First-principles data

Q: What does HSE06 on r2SCAN geometries give for an In atom (with a share of the trapped electrons; neighbours O at 2.14, 2.19, 2.26 and 2.43 Å; nearest metal Ga at 2.67 Å; 2.54 Å from the defect) at interstitial H (charge -1; as a hydroxyl; nearest metals Ga at 2.4 Å, In at 2.5 Å, Zn at 2.6 Å, In at 2.6 Å and Ga at 3.5 Å) in a-InGaZnO₄ obtained at a quenching rate of 3 K ps⁻¹ (remark: such values missed their lab check, which had only other elements; a learned potential made the glass; metals trap two of the electrons, and in HSE06 such forms are almost never as stable as charge +1; includes a lasting rearrangement of the glass)?
A: The quadrupole coupling C_Q of ¹¹⁵In is -373 MHz and the field-gradient asymmetry η is 0.52.

Task: estimate the PBEsol ΔSCF on r2SCAN geometries result for a P–B defect pair (P(Si)–B(Si)) in 4H-SiC [P6₃mc, hexagonal] (4H polytype, charge 0, on the Si site with 4 C at 1.89 to 1.90 Å and the Si site with 4 C at 1.88 to 1.89 Å, atom: B with 4 C at 1.74 to 1.84 Å, part of the defect) (remark: such values missed their lab check, which had only other elements).
Answer: core-level B 1s binding-energy shift (relative to B on Si's site at charge -1) 0.49 eV

Q: What does HSE06 give for wurtzite AlN alloyed with Mg and V at 25% and 12.5% of the cation sites, respectively (stress-free, one quasi-random Al30Mg12V6N48 cell) (remark: the same calculation in r2SCAN+rVV10 missed its lab check)?
A: The optical permittivity perpendicular to c is 4.86 and the optical permittivity along c is 5.23.

Task: estimate the RPBE//rev-vdW-DF2 result for the cyclic adsorbate cyclo[C(C)CCHC(CC)CHCH] on a Ru(0001) slab (remark: the same calculation in rev-vdW-DF2 missed its lab check).
Answer: formation energy (against CH4(g) and H2(g)) 13.24 eV

Q: What does r2SCAN+rVV10 on rescaled r2SCAN geometries give for O at an interstitial site (Oᵢ) in Ni-Al compound Ni₃Al [Pm-3m, cubic] (most stable site, O next to 4 Ni and 2 Al, O taken from H2O with release of H2) (remark: not checked against measurements; run without spin, though r2SCAN would give the crystal moments)?
A: The solution energy (without zero-point energy) is 1.99 eV and the solution energy (with zero-point energy from r2SCAN) is 1.77 eV.

Q: What does PBE0-D3(BJ) on r2SCAN+rVV10 geometries give for the reaction Zr-O + H2 → Zr-H + H-O of one molecule with one Zr-O bond in ZrO₂ in non-crystalline form (at one 2.13 Å bond picked as typical, with the attacked Zr bonded to 6 O, and the leaving O to 3 Zr at angles of 110° and 143° to the bond) (remark: a learned potential made the glass; the attacked bond doesn't fully break)?
A: The calculated gap of the cell at Γ (at the transition state) is 5.26 eV and the calculated gap of the cell at Γ (in the product) is 4.83 eV.

Q: What does LDA give for a (110) superlattice of rutile TiO2 and HfO2 (1 and 3 cation planes in turn, stress-free, space group Pm, the ideal rutile cell's axes a ≤ b, single domain at 0 K and fixed strain) (remark: the same calculation in r2SCAN+rVV10 missed its lab check; the cell is polar, so this may be a frozen ferroelectric's response; undoped rutile TiO2 comes out much too soft)?
A: The mean static permittivity is 35.1, the static permittivity normal to the layers is 31.3, the static permittivity along a is 30.4, the static permittivity along b is 30.4 and the static permittivity along c is 44.5.

Q: What does transition-state theory on HSE06-D3(BJ)//r2SCAN+rVV10 give for the reaction Cl* + H* → HCl(g) (recombinative desorption) at two bonded surface atoms (Si-Cl and Si-H) on otherwise H-covered Si(110) (1.25 nm² cell) (remark: r2SCAN+rVV10 missed its lab check on barriers; the products lie above the transition state)?
A: The log10 of the rate constant of crossing the barrier in s⁻¹ (400 °C) is -6.6, the log10 of the rate constant of crossing the barrier in s⁻¹ (600 °C) is -1.9, the log10 of the rate constant of crossing the barrier in s⁻¹ (800 °C) is 1.1 and the log10 of the rate constant of crossing the barrier in s⁻¹ (1000 °C) is 3.1.

Q: What does binary-encounter-Bethe (BEB) theory on Hartree-Fock orbitals with an ωB97M-V threshold give for gaseous Zr(NHMe)4 (name: tetrakis(methylamido)zirconium) (remark: not checked against measurements; Hartree-Fock's electronic state may differ from DFT's)?
A: The electron-impact ionization rate coefficient (Maxwellian electrons, kT = 2 eV) is 1.1e-15 m³/s, the electron-impact ionization rate coefficient (Maxwellian electrons, kT = 3 eV) is 6.9e-15 m³/s, the electron-impact ionization rate coefficient (Maxwellian electrons, kT = 5 eV) is 3.8e-14 m³/s and the electron-impact ionization rate coefficient (Maxwellian electrons, kT = 10 eV) is 1.8e-13 m³/s.

Task: estimate the r2SCAN+rVV10//rev-vdW-DF2 result for MoO₂(CH₃)F on Mo(110) (remark: the same calculation in rev-vdW-DF2 missed its lab check).
Answer: formation energy (against Mo(s), CH4(g), HF(g), H2O(g) and H2(g)) -3.38 eV

Q: What does r2SCAN+rVV10//rev-vdW-DF2 give for the reaction CH3NH* → CH3* + NH* on N/Ti-terminated TiN(100) (remark: not checked against measurements)?
A: The reaction energy (each species adsorbed separately) is 0.50 eV.

Task: estimate the HSE06 result for a W vacancy in a stack of orthorhombic Hf0.5Zr0.5O2 between W(001) electrodes with 6.0 more O per nm² (in the electrode's outer plane at interface 1, at a site bonded to 2 O + 6 W, 7.5×10¹³ per cm²) (remark: one site in one model; includes another atom's leaving its site; includes a wider rearrangement of the stack; another form of the defect shifts it differently; only its sign was checked against measurements).
Answer: shift of the electron barrier (positive if the effective work function rises) -0.19 eV